{"formula": "ordered Cd₀.₆Zn₀.₄S", "sg": "R3m", "case": "P on the S site (P_S) (site 5 of 5), 5% P", "xc": "r²SCAN", "remark": "doubtful: the moment doesn't fit the electron count, so bands are partly filled on this k-mesh", "total magnetic moment per cell [Bohr magnetons]": 0.557, "largest atomic spin magnetic moment [Bohr magnetons]": 0.098}
{"formula": "Mg5Ni3O8", "sg": "R-3m", "case": "neutral Mg vacancy (site 2 of 3), 32-atom cell", "xc": "GGA-PBEsol", "remark": "doubtful: the moment doesn't fit the electron count, so bands are partly filled on this k-mesh", "total magnetic moment per cell [Bohr magnetons]": 11.88, "largest atomic spin magnetic moment [Bohr magnetons]": 1.457}
{"formula": "ZnAl₄GeN₆", "sg": "Cm", "case": "C on the N site (C_N) (site 4 of 4), 1 in 18", "xc": "EV93", "total magnetic moment per cell [Bohr magnetons]": 0.997, "largest atomic spin magnetic moment [Bohr magnetons]": 0.289}